Simulation summary

1. Fr3Zn2F8 (R-3m): r2SCAN Fermi-level density of states g(EF) in the presence of SOC 0.68 per eV per atom
2. BaPt2SnAs (P21/m): r2SCAN Fermi-level density of states g(EF) in the presence of SOC 0.37 per eV per atom
3. Ti4Au3Zn2 (C2/m): r2SCAN Fermi-level density of states g(EF) in the presence of SOC 0.52 per eV per atom
4. W2CrRh9 (P4/mmm): r2SCAN Fermi-level density of states g(EF) in the presence of SOC 0.73 per eV per atom, cohesive energy per atom with spin-orbit coupling (SOC) 5.72 eV/atom
5. ZrRhSn (P-62c): r2SCAN Fermi-level density of states g(EF) in the presence of SOC 0.40 per eV per atom
6. CaAu11Ga (C2/m): r2SCAN Fermi-level density of states g(EF) in the presence of SOC 0.27 per eV per atom
7. Ca2ScPt7P3 (I-4m2): r2SCAN Fermi-level density of states g(EF) in the presence of SOC 0.30 per eV per atom, cohesive energy per atom with spin-orbit coupling (SOC) 5.30 eV/atom
8. Ni6GaSn (P-6m2): r2SCAN Fermi-level density of states g(EF) in the presence of SOC 0.59 per eV per atom